Calculated properties

orthorhombic Ti₃Pd₂In₃ (#71) by r²SCAN -> titanium 3d occupation number per atom 2.8, normalized first moment of the occupied Ti 3d projected density of states about EF -1.65 eV, palladium 4d occupation number per atom 9.3, normalized first moment of the occupied Pd 4d projected density of states about EF -3.45 eV, indium 5s occupation number per atom 1.1, normalized first moment of the occupied In 5s projected density of states about EF -6.34 eV